Q: What does r2SCAN give for the (100) facet of iridium tin selenide IrSnSe in P2₁/c (11.8-Å-thick slab)?
A: The ionisation energy is 4.33 eV.

Q: What does LDA give for the (100) surface of In3Ga2P5 in Imm2 (8.0 Å film)?
A: The ionisation energy is 5.40 eV.

Q: What does PBEsol give for the (100) surface of monoclinic Lu2O3 in C2/m (4.5 Å film)?
A: The ionisation energy is 5.14 eV.

Task: estimate the rev-vdW-DF2 result for a 2D sheet of SnGeSe₄ in P2/m (1 ML).
Answer: ionisation energy 5.94 eV